Compound, Functional, Remark, Static k value
"glassy SiAlBOxNy (Si:Al:B = 52:31:17, O:N = 48:52)", r2SCAN meta-GGA, a learned potential made the glass, 7.70
glassy Zr0.78Nb0.17Al0.05O2.06, r2SCAN meta-GGA, a learned potential made the glass, 21.5
amorphous Zr70Ti30 oxide, r2SCAN meta-GGA, a learned potential made the glass, 25.9
amorphous La50Nb19Si17Bi14 oxide, r2SCAN meta-GGA, a learned potential made the glass, 19.8
"glassy SiBOxNy (Si:B = 85:15, O:N = 65:35)", r2SCAN meta-GGA, a learned potential made the glass, 5.21
glassy Zr0.5Pb0.25Ti0.25O1.75, r2SCAN meta-GGA, a learned potential made the glass, 24.0
glassy La0.65Nb0.29Hf0.06O1.82, r2SCAN meta-GGA, a learned potential made the glass, 23.7
glassy Ge0.31Te0.19Se0.5, r2SCAN meta-GGA, a learned potential made the glass, 11.4
amorphous Ge40Ga26Se34, r2SCAN meta-GGA, a learned potential made the glass, 16.6
glassy Se0.8P0.1Te0.1, r2SCAN meta-GGA, a learned potential made the glass, 12.5
"glassy LaHfOxNy (La:Hf = 80:20, O:N = 56:44)", r2SCAN meta-GGA, a learned potential made the glass, 27.6
glassy Hf0.52Ta0.43Zr0.05O2.215, r2SCAN meta-GGA, a learned potential made the glass, 19.4
amorphous Si60K25Na15 oxide, r2SCAN meta-GGA, a learned potential made the glass, 5.60
glassy B0.44Si0.39Ca0.17O1.61, r2SCAN meta-GGA, a learned potential made the glass, 5.50
glassy Te0.75Si0.25, r2SCAN meta-GGA, a learned potential made the glass, 14.7
"glassy SiZrOxNy (Si:Zr = 94:6, O:N = 10:90)", r2SCAN meta-GGA, a learned potential made the glass, 9.47
"glassy HfLuOxNy (Hf:Lu = 55:45, O:N = 50:50)", r2SCAN meta-GGA, a learned potential made the glass, 20.6
glassy Ge0.06As0.09Se0.72S0.13, r2SCAN meta-GGA, a learned potential made the glass, 8.14
glassy Zn0.64In0.3Sn0.06O1.21, r2SCAN meta-GGA, a learned potential made the glass, 14.8
"glassy SiAlOxNy (Si:Al = 63:37, O:N = 65:35)", r2SCAN meta-GGA, a learned potential made the glass, 6.70
"glassy SiBOxNy (Si:B = 66:34, O:N = 57:43)", r2SCAN meta-GGA, a learned potential made the glass, 5.62
glassy Al0.48Si0.27Y0.25O1.635, r2SCAN meta-GGA, a learned potential made the glass, 9.22
amorphous Lu50Ta32Hf18 oxide, r2SCAN meta-GGA, a learned potential made the glass, 16.5
amorphous Nb50La44Hf6 oxide, r2SCAN meta-GGA, a learned potential made the glass, 23.2
amorphous Si14Ge8Te42S36, r2SCAN meta-GGA, a learned potential made the glass, 13.4
glassy Ga0.25Ge0.1Te0.05Se0.6, r2SCAN meta-GGA, a learned potential made the glass, 10.7
amorphous H50C35Si8O7 at 1.895 g/cm³, r2SCAN meta-GGA, a learned potential made the glass, 4.43
amorphous B43Si32K25 oxide, r2SCAN meta-GGA, a learned potential made the glass, 5.52
glassy Ge0.5Si0.11S0.39, r2SCAN meta-GGA, a learned potential made the glass, 12.8
glassy S0.5Ge0.2Sb0.2Se0.1, r2SCAN meta-GGA, a learned potential made the glass, 12.8
amorphous Zn60W20Ge11Si9 oxide, r2SCAN meta-GGA, a learned potential made the glass, 11.8
amorphous La90Hf10 oxide, r2SCAN meta-GGA, a learned potential made the glass, 27.0